Calculated properties

Mn1 Ru2 Sc2 Sn1 in P-3m1 | HSE06 | net magnetic moment: 0.51 μB per atom
Ba1 In1 La2 N1 in P4/mmm | PBEsol | elastic constant C33: 103.3 GPa | elastic constant C44: 26.17 GPa | Drude plasma energy (mean over directions): 3.107 eV | Drude plasma energy (in the basal plane): 3.222 eV | resistivity times mean free path, ρλ (mean over directions): 21.22 10⁻¹⁶ Ω m² | resistivity times mean free path, ρλ (along c): 24.22 10⁻¹⁶ Ω m²